DFT results

[r2SCAN+rVV10] Ce-doped polar orthorhombic HfO2 (Pca2₁) with Ce on 6.25% of cation sites, (111) layer under equibiaxial strain of +1%, one Hf30Ce2O64 special quasi-random cell, domain-wall-free switching with interchange of spacer and polar sublayers (remark: another path to the same state is lower): cell volume per cation at the saddle point = 35.78 Å³, calculated E_gap (at the transition state) = 2.5 eV
[r2SCAN+rVV10] Hf0.5Zr0.5O2:Al (Pca2₁, 6.25% cation-site substitution, 1.56% of O sites vacant for charge balance), (001) epitaxial film, biaxial strain of +2%, alloy modelled by one Hf15Zr15Al2O63 SQS, spatially uniform switching by oxygen transit through the metal planes, via Pbcm: cell volume per cation at the saddle point = 33.19 Å³, calculated E_gap (at the transition state) = 3.6 eV
[r2SCAN+rVV10] wurtzite GaN doped with Zr (12.5% of cation sites), charge-compensated by cation vacancies (4.17% of cation sites), 0 GPa, one Ga40Zr6N48 quasirandom supercell, lowest of the unconstrained ferroelectric switching paths found, 48 formula units: cell volume per cation at the saddle point = 23.90 Å³, c/a ratio at the transition state = 1.618, calculated E_gap (at the transition state) = 2.0 eV
[r2SCAN+rVV10] ZrO2:Zn (Pca2₁, 3.12% cation-site substitution, 1.56% of O sites vacant for charge balance), zero external stress, single Zr31ZnO63 SQS cell, concerted ferroelectric switching via tetragonal geometry: cell volume per cation at the saddle point = 33.92 Å³, calculated E_gap (at the transition state) = 4.2 eV
[r2SCAN+rVV10] Sc-doped wurtzite AlN with Sc on 8.33% of cation sites, (0001) film, +2% biaxial strain, one Al44Sc4N48 SQS: crystal volume per cation-sublattice site = 21.84 Å³, c/a = 1.533, u_avg (wurtzite internal parameter) = 0.3911, σ_in-plane, mean (+ tensile, − compressive) = 8.1 GPa
[r2SCAN+rVV10] tetragonal (P42/nmc) HfO2 with La on 12.5% of the cation sites and Nb on 12.5% of the cation sites, stress-free, one quasi-random Hf24La4Nb4O64 cell: crystal volume per cation-sublattice site = 34.44 Å³
[r2SCAN+rVV10] zinc blende AlN co-doped with 16.7% B and 16.7% Y on the cation sites, fully relaxed, single Al32B8Y8N48 SQS: crystal volume per cation-sublattice site = 21.59 Å³
[r2SCAN+rVV10] Hf0.5Zr0.5O2:Ga (Pca2₁, 12.5% cation-site substitution, 3.12% of O sites vacant for charge balance), (001) film, 0% biaxial strain, one Hf14Zr14Ga4O62 SQS: crystal volume per cation-sublattice site = 33.32 Å³, average polar anion displacement relative to the fluorite structure = 0.195 Å, σ_in-plane, mean (+ tensile, − compressive) = -0.1 GPa
[r2SCAN+rVV10] ZrO2:Sr (Pca2₁, 3.12% cation-site substitution, 1.56% of O sites vacant for charge balance), (111) film, +2% biaxial strain, one Zr31SrO63 SQS: crystal volume per cation-sublattice site = 34.91 Å³, average polar anion displacement relative to the fluorite structure = 0.257 Å, σ_in-plane, mean (+ tensile, − compressive) = 5.8 GPa
[r2SCAN+rVV10] wurtzite Al0.75Sc0.25N with Zn on 4.17% of the cation sites and O on 4.17% of the anion sites, stress-free, one quasi-random Al34Sc12Zn2N46O2 cell, lowest unconstrained path found for polarization reversal in 48 formula units: cell volume per cation at the saddle point = 22.78 Å³, c/a ratio at the transition state = 1.541, calculated E_gap (at the transition state) = 3.0 eV
[r2SCAN+rVV10] ZrO2:Ba (Pca2₁, 3.12% cation-site substitution, 1.56% of O sites vacant for charge balance), (111) film biaxially strained by -2%, one Zr31BaO63 SQS, P reversal in 32 f.u., lowest path found, path unconstrained: cell volume per cation at the saddle point = 33.65 Å³, calculated E_gap (at the transition state) = 4.2 eV
[r2SCAN+rVV10] polar orthorhombic (Pca21) Hf0.5Zr0.5O2 with Ca on 3.12% of the cation sites and compensating vacancies on 1.56% of the O sites, (111) film at -1% biaxial strain, one quasi-random Zr16Hf15CaO63 cell, lowest unconstrained path found for polarization reversal in 32 formula units: cell volume per cation at the saddle point = 33.63 Å³, calculated E_gap (at the transition state) = 4.1 eV
[r2SCAN+rVV10] ZrO2:Mg (Pca2₁, 3.12% cation-site substitution, 1.56% of O sites vacant for charge balance), fully relaxed, single Zr31MgO63 SQS: crystal volume per cation-sublattice site = 33.89 Å³, average polar anion displacement relative to the fluorite structure = 0.273 Å
[r2SCAN+rVV10] antipolar orthorhombic (Pbca) ZrO2 with La on 12.5% of the cation sites, Ti on 6.25% of the cation sites and compensating vacancies on 3.12% of the O sites, stress-free, one quasi-random Zr26La4Ti2O62 cell: crystal volume per cation-sublattice site = 34.86 Å³
[r2SCAN+rVV10] HfO2:Ca (Pca2₁, 3.12% cation-site substitution, 1.56% of O sites vacant for charge balance), (001) epitaxial film, biaxial strain of -1%, alloy modelled by one Hf31CaO63 SQS, spatially uniform switching by oxygen transit through the metal planes, via Pbcm: cell volume per cation at the saddle point = 32.37 Å³, calculated E_gap (at the transition state) = 3.7 eV
[r2SCAN+rVV10] Zn/Ta co-substituted wurtzite GaN with cation-site fractions of 16.7% Zn and 8.33% Ta, zero stress, one Ga36Zn8Ta4N48 SQS supercell, coherent switching path through the planar layered-hexagonal structure: cell volume per cation at the saddle point = 22.60 Å³, c/a ratio at the transition state = 1.391, calculated E_gap (at the transition state) = 1.6 eV